First-principles data

## AgCl (space group P6₃/mmc, hexagonal)
DFT-r2SCAN results
formation energy: -0.60 eV per atom
observed: AgCl (Fm-3m): formation enthalpy = -30.6 kcal/mol

## AgRe₂B₃ (space group P3̄m1, trigonal)
r2SCAN+rVV10 results
formation energy: -0.31 eV per atom